Simulation summary

MgPtCu4 (space group F-43m) by DFT-PBEsol -> E_form -0.19 eV per atom
Sr2AgZn (space group P4/mmm) by MACE-MPA-0 (machine-learned potential) -> E_form -0.23 eV per atom
LaSc3O6 (space group R-3) by WC (remark: doubtful: it includes the strain energy of another functional's geometry) -> E_form -3.56 eV per atom
ordered Mg0.75Cd0.25Se (space group Cmmm) by DFT-PBEsol -> E_form -1.05 eV per atom
Nb3Pd (space group Pm-3n) by LAK -> E_form -0.12 eV per atom
Cs2GeCl5I (space group I4mm) by BEEF-vdW -> E_form -1.46 eV per atom
ZnTaF6 (space group P312) by DFT-PBEsol (remark: doubtful: a missing or small moment may come from starting with too little spin, or none) -> E_form -2.66 eV per atom
Ta3Fe3Ni3AlGa2 (space group Imm2) by DFT-PBEsol -> E_form -0.33 eV per atom
Ta4Nb3 (space group R-3m) by DFT-HSE06 -> E_form 0.00 eV per atom
La3BiAs2 (space group Immm) by r²SCAN+SOC -> E_form -1.63 eV per atom
YIn3Cu4O8 (space group R-3m) by DFT-PBEsol -> E_form -1.48 eV per atom
OsP4 (space group C2221) by OFR2 -> E_form -0.40 eV per atom
Ga2AlB2As5 (space group R3m) by DFT-PBEsol -> E_form -0.03 eV per atom
O-form diphosphorus pentoxide by DFT-PBEsol -> E_form -2.03 eV per atom; vs measured: formation enthalpy -3096 kJ/mol for P4O10 (orthorhombic, 298 K)
In7NP3As3 (space group R3m) by PET-OMat-S+D3(BJ) (machine-learned potential) -> E_form -0.07 eV per atom
MgNi2Ga (space group P4/mmm) by vdW-DF2 -> E_form -0.27 eV per atom